First-principles data

## aqueous cleavage of the Si-O bond of Si(OH)3-OAl(OH)3⁻ (a cluster model of a silicate of Al) by HF2⁻, 3 additional explicit water molecules, 1 M etchant, associative mechanism
PBE0-D3(BJ)/SMD//B3LYP-D4 results
remark: this method missed its lab check; continuum solvation is poor at so high a charge; includes the metal's uptake of water; the metal may hold too few waters; forms with a further bridge, which can be much lower, were left out
Gibbs energy of the product complex relative to the separated reactants (25 °C): 12.6 kJ/mol

## aqueous-phase scission of the indium–antimony bond in In(OH)2(H2O)-SbH2 (a molecular model for InSb) by H3PO4, 3 additional explicit waters, etchant concentration 1 mol/L, via initial coordination of the entering group to the metal
LC-ωPBE-D3(BJ)/SMD//B3LYP-D4 results
remark: this method missed its lab check; includes the metal's uptake of water; the metal may hold too few waters
Gibbs energy of the product complex relative to the separated reactants (25 °C): 2.2 kJ/mol

## the aqueous cleavage of the Si-Si bond of SiH2(SiH3)-SiH3 (a cluster model of silicon) by NH2O⁻, 3 further explicit waters, etchant at 1 mol/L, associative path
ωB97M-V/C-PCM//B3LYP-D4 results
remark: this method missed its lab check
Gibbs energy of the product complex relative to the separated reactants (25 °C): -69.1 kJ/mol

## cleavage of the Si–O bond in the Al silicate model cluster Si(OH)3-OAl(OH)2(H2O) by aqueous HF2⁻, 3 additional explicit water molecules, 1 M etchant, associative mechanism
r²SCAN-D4/SMD//B3LYP-D4 results
remark: this method missed its lab check; includes the metal's uptake of water; the metal may hold too few waters; forms with a further bridge, which can be much lower, were left out
Gibbs energy of the product complex relative to the separated reactants (25 °C): -27.6 kJ/mol

## the aqueous cleavage of the Ge-S bond of Ge(OH)3-SGeH3 (a cluster model of sulfur-passivated germanium) by H2O2 (keeping its O-O bond), 3 further explicit waters, etchant at 1 mol/L, associative path
ωB97M-V/SMD//B3LYP-D4 results
remark: this method missed its lab check
Gibbs energy of the product complex relative to the separated reactants (25 °C): 52.1 kJ/mol

## Si–N bond-breaking reaction of Si(NH2)3-NHSiH3 (a cluster representing silicon nitride) with HF and HCl in water, associative reaction path, 1 M etchant as a preformed complex, 3 added explicit waters
PBE0-D3(BJ)/SMD//B3LYP-D4 results
remark: this method missed its lab check
Gibbs energy of the product complex relative to the separated reactants (25 °C): -143.3 kJ/mol

## hydrolysis of the Ge–O bond in the GeO2 cluster model GeCl(OH)2-OGeH3 by H2O in aqueous solution, 3 additional explicit water molecules, pure water, associative mechanism
LC-ωPBE-D3(BJ)/SMD//B3LYP-D4 results
remark: this method missed its lab check
Gibbs energy of the product complex relative to the separated reactants (25 °C): 15.6 kJ/mol

## the aqueous cleavage of the Si-O bond of Si(OH)2F-OSi(OH)3 (a cluster model of SiO2) by water, 3 further explicit waters, in pure water, associative path
DLPNO-CCSD(T)/CBS//B3LYP-D4 plus ωB97M-V/SMD solvation results
remark: this method missed its lab check
Gibbs energy of the product complex relative to the separated reactants (25 °C): 21.3 kJ/mol

## aqueous cleavage of the Si-O bond of Si(OPO(OH)2)(OSiH3)2-OSiH3 (a cluster model of SiO2) by HF2⁻, 3 additional explicit water molecules, 1 M etchant, associative mechanism
ωB97M-V/C-PCM//B3LYP-D4 results
remark: this method missed its lab check
Gibbs energy of the product complex relative to the separated reactants (25 °C): -15.7 kJ/mol

## the aqueous cleavage of the Si-N bond of Si(NHSiH3)2(OH)-NHSiH3 (a cluster model of silicon nitride) by water (helped by F⁻), 3 further explicit waters, etchant at 1 mol/L, associative path
ωB97M-V/C-PCM//B3LYP-D4 results
remark: this method missed its lab check
Gibbs energy of the product complex relative to the separated reactants (25 °C): -19.3 kJ/mol

## aqueous cleavage of the Ti-N bond of Ti(OH)3-NHTi(OH)3 (a cluster model of the oxidised surface of a nitride of Ti) by HO2⁻ (keeping its O-O bond), 3 additional explicit waters, etchant concentration 1 mol/L, via initial coordination of the entering group to the metal
LC-ωPBE-D3(BJ)/SMD//B3LYP-D4 results
remark: this method missed its lab check; includes the metal's uptake of water; the metal may hold too few waters; forms with a further bridge, which can be much lower, were left out
Gibbs energy of the product complex relative to the separated reactants (25 °C): -127.7 kJ/mol

## aqueous cleavage of the Ge-Ge bond of Ge(GeH3)(OH)2-GeH3 (a cluster model of germanium) by F⁻ with NH4⁺, associative reaction path, 1 M etchant as a preformed complex, 3 added explicit waters
PBE0-D3(BJ)/SMD//B3LYP-D4 results
remark: this method missed its lab check
Gibbs energy of the product complex relative to the separated reactants (25 °C): 40.5 kJ/mol

## the aqueous cleavage of the Si-N bond of Si(NHSiH3)F2-NHSiH3 (a cluster model of silicon nitride) by water, 3 further explicit waters, in pure water, associative path
ωB97M-V/SMD//B3LYP-D4 results
remark: this method missed its lab check
Gibbs energy of the product complex relative to the separated reactants (25 °C): -25.1 kJ/mol

## the aqueous cleavage of the Ge-H bond of Ge(GeH3)(OH)2-H (a cluster model of germanium) by OH⁻, 3 further explicit waters, etchant at 1 mol/L, associative path
ωB97M-V/SMD//B3LYP-D4 results
remark: this method missed its lab check
Gibbs energy of the product complex relative to the separated reactants (25 °C): -8.1 kJ/mol

## aqueous-phase scission of the gallium–oxygen bond in GaF2(H2O)-OGa(OH)2(H2O) (a molecular model for Ga2O3) by the HF2⁻ ion, 3 additional explicit waters, etchant concentration 1 mol/L, via initial coordination of the entering group to the metal
ωB97M-V/SMD//B3LYP-D4 results
remark: this method missed its lab check; includes the metal's uptake of water; the metal may hold too few waters; forms with a further bridge, which can be much lower, were left out
Gibbs energy of the product complex relative to the separated reactants (25 °C): -34.0 kJ/mol

## the aqueous cleavage of the Si-Ge bond of Si(GeH3)2(OH)-GeH3 (a cluster model of SiGe) by water, 3 further explicit waters, in pure water, associative path
PBE0-D3(BJ)/SMD//B3LYP-D4 results
remark: this method missed its lab check
Gibbs energy of the product complex relative to the separated reactants (25 °C): -44.1 kJ/mol

## hydrolysis of the Si–Ge bond in the SiGe cluster model Si(GeH3)2F-GeH3 by H2O in aqueous solution, 3 additional explicit water molecules, pure water, associative mechanism
r²SCAN-D4/SMD//B3LYP-D4 results
remark: this method missed its lab check
Gibbs energy of the product complex relative to the separated reactants (25 °C): -57.5 kJ/mol

## the aqueous cleavage of the Si-O bond of Si(OH)2-O in the ring Si(OH)2O(SiH2O) (a cluster model of strained SiO2) by acid hydrolysis with H3O⁺, 3 further explicit waters, etchant at 1 mol/L, associative path
ωB97M-V/SMD//B3LYP-D4 results
remark: this method missed its lab check; probably too high, as the hydronium must stay beside the bond
Gibbs energy of the product complex relative to the separated reactants (25 °C): -59.3 kJ/mol

## the aqueous cleavage of the Ga-O bond of Ga(OH)2(H2O)-OIn(OH)2(H2O) (a cluster model of an oxide of In, Ga, Zn or Sn, such as IGZO or ITO) by oxalic acid, 3 further explicit waters, etchant at 1 mol/L, a path on which the metal first binds the new group
ωB97M-V/SMD//B3LYP-D4 results
remark: this method missed its lab check; includes the metal's uptake of water; the metal may hold too few waters; forms with a further bridge, which can be much lower, were left out
Gibbs energy of the product complex relative to the separated reactants (25 °C): -28.3 kJ/mol

## Si-N bond scission by aqueous H3PO4 in Si(NH2)2(OH)-N(SiH3)2 (a model cluster for Si3N4), 3 additional explicit water molecules, 1 M etchant, associative mechanism
ωB97M-V/SMD//B3LYP-D4 results
remark: this method missed its lab check
Gibbs energy of the product complex relative to the separated reactants (25 °C): -24.5 kJ/mol

## the aqueous cleavage of the Ti-N bond of Ti(OH)3-NHTi(OH)3 (a cluster model of the oxidised surface of a nitride of Ti) by HF2⁻, 3 further explicit waters, etchant at 1 mol/L, a path on which the metal first binds the new group
ωB97M-V/SMD//B3LYP-D4 results
remark: this method missed its lab check; includes the metal's uptake of water; the metal may hold too few waters; forms with a further bridge, which can be much lower, were left out
Gibbs energy of the product complex relative to the separated reactants (25 °C): -113.1 kJ/mol

## aqueous Si–N hydrolysis of the Si(OH)3-NHSi(OH)3 cluster model of SiN_x with water as the attacking species, 3 additional explicit water molecules, pure water, associative mechanism
ωB97M-V/SMD//B3LYP-D4 results
remark: this method missed its lab check
Gibbs energy of the product complex relative to the separated reactants (25 °C): -26.7 kJ/mol

## aqueous cleavage of the B-O bond of B(OH)2-OSi(OH)3 (a cluster model of borosilicate glass) by HF with H3PO4, associative reaction path, 1 M etchant as a preformed complex, 3 added explicit waters
LC-ωPBE-D3(BJ)/SMD//B3LYP-D4 results
remark: this method missed its lab check
Gibbs energy of the product complex relative to the separated reactants (25 °C): 16.0 kJ/mol

## rupture of the silicon–carbon bond of the low-k organosilicate model compound SiF3-CH3 by the HF2⁻ anion in an aqueous medium, 4 additional explicit water molecules, 1 M etchant, associative mechanism
PBE0-D3(BJ)/SMD//B3LYP-D4 results
remark: this method missed its lab check
Gibbs energy of the product complex relative to the separated reactants (25 °C): -109.5 kJ/mol

## the aqueous cleavage of the Zr-N bond of ZrF3-NHZr(OH)3 (a cluster model of the oxidised surface of a nitride of Zr) by HF2⁻, 3 further explicit waters, etchant at 1 mol/L, a path on which the metal first binds the new group
r²SCAN-D4/SMD//B3LYP-D4 results
remark: this method missed its lab check; includes the metal's uptake of water; the metal may hold too few waters; forms with a further bridge, which can be much lower, were left out
Gibbs energy of the product complex relative to the separated reactants (25 °C): -301.8 kJ/mol

## H3PO4-assisted hydrolysis of the Si-O bond in Si(OH)3-OB(OH)2 (a borosilicate glass cluster model) in aqueous solution, 3 additional explicit water molecules, 1 M etchant, associative mechanism
PBE0-D3(BJ)/SMD//B3LYP-D4 results
remark: this method missed its lab check
Gibbs energy of the product complex relative to the separated reactants (25 °C): 16.5 kJ/mol

## the aqueous cleavage of the Si-Sn bond of SiH2(OH)-SnH3 (a cluster model of SiGeSn) by OH⁻, 3 further explicit waters, etchant at 1 mol/L, associative path
ωB97M-V/SMD//B3LYP-D4 results
remark: this method missed its lab check
Gibbs energy of the product complex relative to the separated reactants (25 °C): -87.8 kJ/mol

## Si–Si bond scission by OH⁻ in water for the silicon model cluster Si(SiH3)2(OH)–SiH3, 3 additional explicit water molecules, 1 M etchant, associative mechanism
LC-ωPBE-D3(BJ)/SMD//B3LYP-D4 results
remark: this method missed its lab check
Gibbs energy of the product complex relative to the separated reactants (25 °C): -78.9 kJ/mol

## the aqueous cleavage of the Hf-O bond of Hf(OH)3-OSi(OH)3 (a cluster model of a silicate of Hf) by HF, 3 further explicit waters, etchant at 1 mol/L, a path on which the metal first binds the new group
ωB97M-V/SMD//B3LYP-D4 results
remark: this method missed its lab check; includes the metal's uptake of water; the metal may hold too few waters; forms with a further bridge, which can be much lower, were left out
Gibbs energy of the product complex relative to the separated reactants (25 °C): -70.8 kJ/mol

## breaking of the Si-N bond of the SiN_x model cluster SiF3-N(SiH3)2 by the H3PO4/H3O⁺ pair in water, associative reaction path, 1 M etchant as a preformed complex, 3 added explicit waters
ωB97M-V/SMD//B3LYP-D4 results
remark: this method missed its lab check
Gibbs energy of the product complex relative to the separated reactants (25 °C): -5.8 kJ/mol

## Ti–O bond cleavage in Ti(OH)3-OTi(OH)3 (a cluster model of TiO2) by HF together with H3O⁺ in aqueous solution, with 3 extra waters treated explicitly, 1 mol L⁻¹ preassembled etchant, metal first coordinates the incoming group
ωB97M-V/C-PCM//B3LYP-D4 results
remark: this method missed its lab check; includes the metal's uptake of water; the metal may hold too few waters; forms with a further bridge, which can be much lower, were left out
Gibbs energy of the product complex relative to the separated reactants (25 °C): -34.7 kJ/mol

## the aqueous cleavage of the Si-O bond of SiF3-OSi(OH)3 (a cluster model of SiO2) by water (helped by HF), 3 further explicit waters, etchant at 1 mol/L, associative path
r²SCAN-D4/SMD//B3LYP-D4 results
remark: this method missed its lab check
Gibbs energy of the product complex relative to the separated reactants (25 °C): 18.6 kJ/mol